Calculated properties

r2SCAN molecular dynamics run on rearranged a-Si3N4 + F + NH system, one impact of a neutral 35 eV Ar atom, incident along the normal, aimed at a point 0.1 Å from the middle of the widest gap between the top atoms, on a line that passes 0.24 Å from H 1.7 Å below the top and 0.37 Å from N 2.5 Å below the top, slab at 0 K (remark: one trajectory, not a mean; a learned potential made the glass) finished: minimum over time of the distance from the projectile to the nearest F atom = 2.50 Å, minimum over time of the distance from the projectile to the nearest H atom = 1.44 Å, minimum over time of the distance from the projectile to the nearest N atom = 1.69 Å, minimum over time of the distance from the projectile to the nearest Si atom = 2.25 Å, peak recoil kinetic energy of any single Si atom in the slab = 1.10 eV, peak recoil kinetic energy of any single N atom in the slab = 12.39 eV